DFT results

Ni2CuIn (I4/mmm) was studied in PBEsol, where its resistivity ρ at 300 K equals 4.4 μΩ·cm.
In₂Ga₂AlAs₅ (#160) (in the In₂Ga₂AlP₅ lattice) was studied in sX-LDA, where its calculated minimum direct energy gap equals 1.003 eV.
Within PBEsol, NbPt (#51) (-0.8% [001] uniaxial strain) (remark: without LO-TO splitting) is found to have a highest optical phonon frequency at Γ of 219 cm^-1.
ReB2-type ruthenium diboride (uniaxial ε_[0001] = +2%, ε⊥ = 0) was studied in PBEsol (remark: without LO-TO splitting), where its highest optical phonon frequency at Γ equals 673 cm^-1.
Within EV93, Na₄LiI₅ (#166) is found to have an electron effective mass m* of 0.31 m_0.
Within PBEsol0, In5P4Sb (I-4) is found to have a calculated bandgap energy of 1.56 eV.
BaSr₃SbBr₅ (#44) was studied in PBEsol, where its ε(0) equals 9.3.
hexagonal Ti₃Sn was studied in PBEsol+SOC, where its D(E) averaged from about 0.2 eV below to about 0.2 eV above EF equals 1.105 states/eV per atom.